Compound & Symmetry & measured & Method & Remark & Result \\
\hline
Cs$_{9}$TaAs$_{8}$I$_{6}$(1 1 2) & P4 & - & r²SCAN+rVV10 & perhaps lowered by a distortion & γ$_{surf}$ 0.18 J m-2 \\
antifluorite Li$_{2}$S & Fm$\bar{3}$m & cohesive energy 3.59 eV per atom (heats of formation) & diffusion Monte Carlo on cohesion (with LDA's fixed nodes) & - & diffusion Monte Carlo cohesive energy 3.59 eV/atom \\